[LAK] Au2I3 (R-3c, rhombohedral) (remark: doubtful: it includes the strain energy of another functional's geometry): formation energy = -0.05 eV per atom
[PW91] Sn3ZnS4 (P3m1, trigonal) (remark: doubtful: it relaxed to a cell whose proportions differ from the given one's by over 8%): formation energy = -0.50 eV per atom
[PET-OMAD-S (machine-learned potential)] SnGe2Si3N8 (Pm): formation energy = -0.57 eV per atom
[MS2] CaCo2O4 (Fd-3m, cubic) (remark: doubtful: it includes the strain energy of another functional's geometry): formation energy = -2.00 eV per atom